Simulation summary

1. CF2 adsorbed on amorphous SiO2 with 4.1 OH per nm², coverage 0.69 per nm², intact: r2SCAN+rVV10 (remark: one small patch, and a learned potential made the glass; the surface is metastable, as it has a lower form; at best metastable, as a reacted form is lower in r2SCAN+rVV10) nearest nonbonded approach of adsorbate C to surface H 1.91 angstrom, largest change in d(C–F) from the free to the adsorbed molecule -0.015 angstrom
2. B1 MgO with 2 substitutional Be on the Mg sublattice per 16-formula-unit supercell, one quasi-random cell, (001) film clamped to the lattice of NbN, space group P1: PBEsol (remark: not checked against measurements) deformation energy vs. the unstressed lattice 50.2 meV per formula unit, avg. in-plane stress (tensile +, compressive −) 8.3 GPa, biaxial strain (positive = tensile) 4.58 %
3. Zn segregated at the fcc Ir Σ5 (210)[001] symmetric tilt GB, substituting for Ir, 1.21 solute atoms per nm²: PBEsol+SOC + Landauer transport (remark: the same calculation in r2SCAN missed its lab check on pure metals' clean boundaries; may not be converged) ΔγGB (specific resistance change from the clean GB) 0.107 fΩ m², specific resistance (resistance × area) 0.603 fΩ m², mean electron reflection probability 54.1 %, area-normalised Landauer conductance, G/A 0.8971 ×10¹⁵ S/m²
4. Ga + Hg system (two neutral atoms in free space), lowest electronic state found, relative to the separate atoms: scalar-relativistic PBE0 (remark: not checked against measurements) V(r = 1.4 Å) 34.66 eV, V(r = 1.5 Å) 22.39 eV, V(r = 1.6 Å) 14.45 eV, V(r = 1.8 Å) 5.897 eV, V(r = 2 Å) 2.222 eV, V(r = 2.2 Å) 0.654 eV
5. bare Cu(111), reaction Cl* + SiMe3* → SiMe3Cl (ligand's removal by a reducing agent's fragment; following SiMe3Cl → SiMe3* + Cl*; the grafted Si is bonded to three Cu of the surface), 0.88 nm² cell: RPBE//r2SCAN+rVV10 (remark: not checked against measurements) activation barrier 1.00 eV, reverse barrier height with respect to the products in their adsorbed state 1.39 eV
6. MoOBr3(ads) on O-precovered Mo(110) with an O areal density of 8.0 × 10^14 cm⁻², 1.12 nm² cell: rev-vdW-DF2 (remark: the layer rearranges into a higher form than its reference, and a lower one may exist) adsorbate net charge from Bader charge analysis -1.60 e, work function shift upon adsorption -0.19 eV, highest unscaled harmonic adsorbate frequency ω_max 513 cm⁻¹
7. a-InGaZnO (In:Ga:Zn = 5:1:6), Zn atom (neighbours O at 1.94, 1.95, 1.97 and 2.23 Å; nearest metal Zn at 3.03 Å; 2.9 Å from the defect) at interstitial H (charge +1; as a hydroxyl; nearest metals Zn at 2.6 Å, Zn at 2.6 Å, In at 2.6 Å, Zn at 2.8 Å and Zn at 2.8 Å): r2SCAN (remark: such values missed their lab check; a learned potential made the glass; includes a lasting rearrangement of the glass) QCC C_Q for Zn-67 25.4 MHz, asymmetry parameter of the nuclear quadrupole interaction 0.17
8. gaseous GeMeBr, name: bromo(methyl)germanium: ωB97M-V without VV10//ωB97X-D3(BJ) (remark: not checked against measurements) static isotropic electronic polarizability α_iso 10.4 Å^3
9. O2 adsorbed on hydroxylated wurtzite ZnO(0001), with 5.6 bridging OH per nm², coverage 0.92 per nm², intact: r2SCAN+rVV10 (remark: the slab has an unscreened polarization field) substrate deformation energy E_def,sub 0.00 eV, deformation energy of the adsorbate 0.00 eV, interaction energy of the deformed adsorbate and surface -0.22 eV, non-local dispersion part of the adsorption energy -0.13 eV, change in zero-point energy upon adsorption 0.01 eV, highest harmonic ν̃ of the adsorbate 1554 cm⁻¹
10. tetragonal (P42/nmc) ZrO2 with Mg on 3.12% of the cation sites and compensating vacancies on 1.56% of the O sites, clamped to the polar phase's (001) plane at -1% biaxial strain, in its own lowest orientation, one quasi-random Zr31MgO63 cell: LDA (remark: not checked against measurements) ε∞ (mean) 5.49
11. monoclinic HfO2, space group P21/c, doped with indium (6.25% of cation sites) and containing 1.56% compensating oxygen vacancies, clamped to the polar phase's (111) plane at -2% biaxial strain, in its own lowest orientation, one quasi-random Hf30In2O63 cell: HSE06 on r2SCAN+rVV10 geometries (remark: not checked against measurements; the monoclinic phase is strongly distorted) calculated band gap Eg (counting any defect levels) 5.12 eV
12. wurtzite GaN with Gd on 4.17% of the cation sites, stress-free, one quasi-random Ga46Gd2N48 cell, single domain: r2SCAN+rVV10 (remark: not checked against measurements) piezoelectric stress coefficient e33 0.88 C/m², piezoelectric stress coefficient e31 -0.46 C/m², piezoelectric stress coefficient e15 -0.33 C/m², e31,eff of a substrate-clamped thin film -0.70 C/m²
13. am-InGaZnO4, O atom (bonded to 1 In and 3 Zn; 3.82 Å from the defect) at interstitial H (charge -1; as H on metal; nearest metals Zn at 1.6 Å, Zn at 1.7 Å, Zn at 3.0 Å, Ga at 3.1 Å and Zn at 3.2 Å): LAK on r2SCAN geometries (remark: such values missed their lab check; a learned potential made the glass; usually not the lowest form at this charge) ¹⁷O quadrupole coupling C_Q (eQV_zz/h) 3.52 MHz
14. clean Si(100)-p(2×2) asymmetric-dimer surface after addition of 10.2 Cl/nm², one impact of a neutral 25 eV Ar atom, incident along the normal, on a line that passes 1.55 Å from Cl 0.7 Å below the top and 1.81 Å from Cl 1.9 Å below the top, slab at 0 K: r2SCAN+rVV10 on r2SCAN geometries (remark: not checked against measurements; one trajectory, not a mean) net impact-induced energy change after slab relaxation, counting departed species at rest and taking the unimpacted slab plus free projectile as zero 2.31 eV
15. m-ZrO2 (-111) slab in vacuum (P21/c, 5 cation layers), with 4 HF taken up on each face per 44 Å² cell: r2SCAN+rVV10 (remark: not checked against measurements) mean cation–anion bond length in cation layer 1 (numbered from the surface, average of the two faces) 2.135 angstrom, mean cation–anion bond length in cation layer 2 (numbered from the surface, average of the two faces) 2.140 angstrom, mean cation–anion bond length in cation layer 3 (numbered from the surface, average of the two faces) 2.141 angstrom
16. reconstructed clean β-Ga2O3(010) surface after adsorption of 5.1 HCl molecules per nm², reaction HCl(g) → HCl(surface, split or whole), 1.37 nm² cell: r2SCAN+rVV10 (remark: not checked against measurements; a rebuilt layer, which a real surface needn't reach) average reaction energy from zero to this coverage -2.25 eV, mean energy change of the reaction on going from 2.9 nm⁻² to this coverage -1.98 eV
17. the aqueous cleavage of the Si-N bond of Si(NHSiH3)2(OH)-NHSiH3 (a cluster model of silicon nitride) by water, 3 further explicit waters, in pure water, direct path with no adduct: PBE0-D3(BJ)/SMD//B3LYP-D4 (remark: this method missed its lab check; the change with temperature is unreliable; ωB97M-V's Si-N barriers are far below those from measured etch rates) log10 of the Eyring rate constant per bond (s⁻¹) in pure water at 80 °C -3.4, log10 of the Eyring rate constant per bond (s⁻¹) in pure water at 160 °C -2.0
18. the reactant complex of the gas-phase ligand exchange RuOF4 + AlCl3 → RuOClF3 + AlCl2F, singlet: PBE0-D3(BJ)//ωB97X-D3(BJ) (remark: not checked against measurements) H_rel (298 K, separated reactants as zero) -69.2 kJ/mol
19. gas-phase silyl group transfer between SiH3N(CH3)2 and SiH4 producing Si2H6 and HN(CH3)2: CCSD(T)//ωB97X-D3(BJ) (remark: not checked against measurements) ΔH‡ (298 K, singlet path, vs. separated reactants) 176.9 kJ/mol
20. reaction Ru(hfac)2(CO)2* + O* → Ru(CF3C(O)CC(CF3)O)(hfac)(CO)2* + OH* on Ru(0001), hfac: hexafluoroacetylacetonate: harmonic transition-state theory on r2SCAN+rVV10//rev-vdW-DF2 (remark: the same calculation in rev-vdW-DF2 missed its lab check on barriers) log10 of the forward rate constant in s⁻¹ at 200 °C, per site at unit coverages -13.5, log10 of the forward rate constant in s⁻¹ at 300 °C, per site at unit coverages -8.7, log10 of the forward rate constant in s⁻¹ at 400 °C, per site at unit coverages -5.3, base-10 logarithm of the per-site reverse rate constant in s⁻¹ at 300 °C and unit coverages -12.5
21. *SiHN(CH3)2 → *SiN(CH3)2 + *H on t-WSi2(112) (tetragonal phase, Si-terminated): r2SCAN+rVV10//rev-vdW-DF2 (remark: not checked against measurements; the surface itself rearranges) ΔE of reaction with adsorbates at infinite separation 0.07 eV
22. a free-standing (101) film of 8 cation layers cut from polar orthorhombic (Pca21) Hf0.5Zr0.5O2, polar axis c, Hf and Zr in alternate planes, with 1 × (Cl⁻ added on the positive face and H⁺ added on the negative face) per 37 Å² cell: r2SCAN+rVV10 (remark: not checked against measurements) average net cation charge from Bader analysis in cation layer 1, counted from the face with positive bound charge 2.59 e, average net cation charge from Bader analysis in cation layer 2, counted from the face with positive bound charge 2.66 e, average net cation charge from Bader analysis in cation layer 3, counted from the face with positive bound charge 2.67 e, average net cation charge from Bader analysis in cation layer 4, counted from the face with positive bound charge 2.67 e, average net cation charge from Bader analysis in cation layer 5, counted from the face with positive bound charge 2.67 e, average net cation charge from Bader analysis in cation layer 6, counted from the face with positive bound charge 2.67 e
23. dissociation of WH2Cl3 into WH2Cl2 and Cl in the gas phase: B2GP-PLYP-D3(BJ)//ωB97X-D3(BJ) (remark: not checked against measurements; a structure keeps a stray imaginary mode) ΔE_diss(0 K) 3.64 eV
24. second activated complex formed when an aqueous HF2⁻ ion cleaves the silicon–germanium bond of the SiGe model compound Si(GeH3)2(OH)-GeH3, 3 further explicit waters, etchant at 1 mol/L, associative path; at this point: Si-Ge breaks: ωB97M-V/SMD//B3LYP-D4 Wiberg bond index (WBI) for the Si-Ge bond to the departing group 0.10, IAO atomic charge at the Si centre 1.16 e, leaving Ge atom charge (IAO) -0.38 e
25. AlI2 adsorbed on Al/Ni-terminated NiAl(110): rev-vdW-DF2 (remark: some starts fell apart, so it may be short-lived) adsorbate net charge from Bader charge analysis 0.34 e, adsorbate-induced work function change, one adsorbate per 0.94 nm² 0.19 eV, highest unscaled harmonic adsorbate frequency ω_max 341 cm⁻¹
26. dissociation of adsorbed Pt(CH2) into adsorbed Pt and CH2 on the Si-terminated (011) surface of PtSi (lattice parameters b < a < c): r2SCAN+rVV10//rev-vdW-DF2 (remark: the same calculation in rev-vdW-DF2 missed its lab check; the saddle has no imaginary mode on a rigid slab) energy barrier for the surface reaction from the adsorbed initial state 0.50 eV
27. amorphous MoO3 with 4.1 × 10¹⁴ OH/cm² (model of Mo native oxide), reaction Ru(tmm)(CO)3 → Ru(tmm)(CO)2* + CO (Ru(tmm)(CO)3 = tricarbonyl(trimethylenemethane)ruthenium) at a full inhibitor layer of (dimethylamino)trimethylsilane (bound by SiMe3(NMe2) + H* → SiC3H9* + C2H7N; 2.7 per nm²), less one molecule per cell,, 1.46 nm² cell: rev-vdW-DF2//r2SCAN+rVV10 (remark: not checked against measurements; from a constrained structure, not a true saddle; one patch of a glass that a learned potential made) transition-state energy relative to the separated reactants 1.15 eV, inhibitor-induced shift in transition-state energy (inhibited minus uninhibited surface, each at its best site) -0.06 eV
28. a-InGaZnO (In:Ga:Zn = 2:2:1), O atom (bonded to 2 In and 1 Ga; 3.60 Å from the defect) at interstitial H (charge +1; as a hydroxyl; nearest metals Zn at 2.3 Å, Zn at 2.5 Å, In at 2.7 Å, Ga at 2.9 Å and Ga at 3.0 Å): r2SCAN (remark: not checked against measurements; a learned potential made the glass; includes a lasting rearrangement of the glass; without the cell's charged background, about 0.2 eV higher per unit of positive charge; with the core hole its sign may differ) O 1s BE shift (initial state only) vs. mean O BE of the defect-free film -0.59 eV, initial-state ΔBE(O 1s) vs. the same atom without the defect 0.25 eV
29. H2PO4⁻-assisted reaction Si(OSiH3)2(OH)-OSiH3 + H2O (aq, Si-O cleavage, SiO2 cluster model), 3 further explicit waters, etchant at 1 mol/L, associative path: LC-ωPBE-D3(BJ)/SMD//B3LYP-D4 (remark: this method missed its lab check; in ωB97M-V/SMD it lies below a neighboring minimum, so is no barrier from that side) ΔG‡ for H transfer via TS3 measured from the separated reactants at 25 °C 52.3 kJ/mol, Gibbs free energy of the fourth transition state (Si-O bond cleavage) relative to the separated reactants at 25 °C 55.7 kJ/mol
30. the reaction AlH(EtCp)* → AlH* + (EtCp)* on Al/Ir-terminated IrAl(110): harmonic transition-state theory on r2SCAN+rVV10//rev-vdW-DF2 (remark: the same calculation in rev-vdW-DF2 missed its lab check on barriers) log₁₀ of the forward rate constant kf (s⁻¹) at 200 °C 8.1, log₁₀ of the forward rate constant kf (s⁻¹) at 300 °C 9.1, log₁₀ of the forward rate constant kf (s⁻¹) at 400 °C 9.7, base-10 logarithm of the per-site reverse rate constant in s⁻¹ at 300 °C and unit coverages 9.5
31. the aqueous conversion of [Zn(HCO3)(OH)(H2O)3] (trigonal bipyramidal, singlet, ligand bound by 1 O, protonated at O) to [Zn(HCO3)(OH)(H2O)2] (tetrahedral, singlet, ligand bound by 1 O, protonated at O), balanced by liquid water; ligand, in any protonation state: carbonate: r2SCAN-D4/SMD//B3LYP-D4 with no outer waters (remark: not checked against measurements) standard Gibbs free energy change at 25 °C 0.7 kJ/mol
32. O in place of N at the 180° domain wall on (10-10) in wurtzite AlN, the zigzag inversion boundary IDB*, at +4% biaxial strain across the polar axis, charge +1, one defect per 94 Å² of wall, wall moving held flat: r2SCAN on r2SCAN+rVV10 geometries (remark: not checked against measurements) total barrier to moving the same area of domain wall with no defect present 2.039 eV